{"formula": "Al3 La4 O10", "sg": "I4/mmm", "xc": "r²SCAN+rVV10", "magnetic moment [μB/atom]": 0.00}